DFT results

Calculations on a substitutional chlorine impurity at the oxygen site (Cl_O) in C11H10O3 (P21, monoclinic) (on the 2a site, fractional coordinates 0.13, 0.5, 0.02) with r²SCAN+rVV10 with HSE06 band edges yield a zero phonon line (electron capture at charge +1) of 2.25 eV, a relaxation energy (electron capture at charge +1) of 0.25 eV, a mean phonon energy (electron capture at charge +1) of 106 meV, a classical barrier to nonradiative capture (electron capture at charge +1) of 3.94 eV, an emission peak if radiative (electron capture at charge +1) of 2.00 eV and an emission width at 300 K (electron capture at charge +1) of 0.39 eV.